Calculated properties

With rev-vdW-DF2//r²SCAN+rVV10, we obtain for the etch step (*Ge)(*Si)(*SiF)GeF + F(g) → (*Ge)(*Si)GeF2 + *SiF• (F• breaking the Ge-Si dimer bond, from the Ge side) on 2×1-reconstructed Si$_{0.5}$Ge$_{0.5}$(100) surface, one F per dimer atom (at a site where one Ge atom starts bonded to F at 1.74, Si at 2.40, Si at 2.47, Ge at 2.44 Å, 1.22 nm² cell) (remark: r2SCAN+rVV10 missed its lab check on barriers; a barrierless path may exist; a lower path may exist; any barrier to the etchant's arrival is left out; its electronic state is in doubt; one random arrangement of the alloy; semilocal DFT tends to lower or remove radicals' barriers; the saddle covers only a later part of the step) an energy barrier from the start of the reaction path of 0.31 eV and a TS energy relative to separated reactants of -3.07 eV.

With DFT-PBEsol, we obtain for a kink in the step along [1-11] on the (110) surface of RuAl in Pm-3m (unreconstructed, from the vicinal (6 5 -2) surface with kinks 8.6 Å apart and terraces 8.0 Å wide, the sort of kink that has 0.5 fewer Al atoms than the crystal and its terraces would have, for the Al atom with 12 neighbours within 3.09 Å) an outward relaxation perpendicular to the vicinal surface relative to the bulk-terminated position of 0.03 angstrom and an average relative bond-length change Δd/d$_{bulk}$ of 0.0 %.

With RPBE//r²SCAN+rVV10, we obtain for the reaction O-H* + (O)2GaMe* → (O)3Ga* + CH4 (later ligand exchange; following O-H* + GaMe3 → O-GaMe2* + CH4 and then O-H* + O-GaMe2* → (O)2GaMe* + CH4; the grafted Ga is bonded to three O of the surface) on monoclinic HfO$_{2}$(001) bearing 7.6 bridging OH per nm² (hydroxylated) (cell area 1.06 nm²) (remark: r2SCAN+rVV10 missed its lab check on barriers; a higher saddle may lie on the way; may be largely strain) an activation energy of 2.17 eV and a reverse barrier from the adsorbed products of 1.00 eV.

Calculations on a substitutional C impurity at the O site complexed with a substitutional La impurity at the Zr site in monoclinic zirconium(IV) oxide in P2$_{1}$/c (lowest formation energy configuration for each q) with DFT-HSE06 (remark: not checked against measurements) yield a hydrostatic strain-induced shift in formation energy for charge state q = +3 at ΔV/V = -1.5%, with E$_{F}$ at the valence band maximum of 205 meV, a hydrostatic strain-induced shift in formation energy for charge state q = +3 at ΔV/V = +1.5%, with E$_{F}$ at the valence band maximum of -287 meV, an E$_{form}$(ε$_{biax}$ = +2%) − E$_{form}$(ε$_{biax}$ = 0), (001) plane, q = +3, E$_{F}$ = E$_{V}$ of -638 meV, a change in defect formation energy at -1% strain under uniaxial stress along [100], charge state +3, Fermi level at the VBM of -21 meV and a change in defect formation energy at +1% strain under uniaxial stress along [100], charge state +3, Fermi level at the VBM of -1 meV.

With LAK on r²SCAN geometries, we obtain for an O atom (bonded to 3 In; 3.91 Å from the defect) at an O vacancy (charge +2; the missing O was bonded to 2 In and 2 Zn; nearest metals Zn at 2.1 Å, In at 2.2 Å, In at 2.4 Å, Zn at 3.1 Å and In at 3.8 Å) in amorphous In-Ga-Zn oxide (In:Ga:Zn = 3:1:1) (remark: such values missed their lab check; a learned potential made the glass) an electric quadrupole coupling constant C_Q of the O-17 nucleus of 4.57 MHz.

With r²SCAN+rVV10, we obtain for Ga adatom on a free-standing 1T-PtSe$_{2}$ monolayer with a nearest-neighbour Se divacancy across the layer, one vacancy in the top and one in the bottom face (remark: this method missed its lab check; may not be converged) a binding strength at the deepest site, measured from the isolated atom (positive if bound) of 4.26 eV, a relative energy of the permeation transition state (reference: isolated atom) of -3.25 eV, a most favourable site energy per Ga atom relative to bulk Ga of -1.23 eV, an energy of the penetration transition state referenced to bulk Ga of -0.22 eV, a most favourable site energy, adatom on the perfect sheet taken as zero of -2.50 eV and a transition-state energy for passing through the sheet, relative to an adatom on the pristine sheet of -1.49 eV.

With HSE06-D3(BJ)//r²SCAN+rVV10 with a CCSD(T) cluster correction, we obtain for the etch step (*Si)2(*SiCl)SiCl + H(g) → (*Si)(*SiCl)SiHCl + *Si• (H• breaking the Si-Si back bond) on Si(100)-(2×1):Cl with one Cl on each dimer atom (1.18 nm² supercell) (remark: not checked against measurements) an adsorption energy of the reactant in the initial state, negative when bound of -0.02 eV and an E(product) − E(separated reactants) of -0.81 eV.

Calculations on F on P's site in InAlP2 in P-4m2 with DD-RSH-CAM yield a transition level ε(2+/0) measured from the VBM of 0.74 eV and a transition level ε(2+/0) measured down from the CBM of 1.63 eV.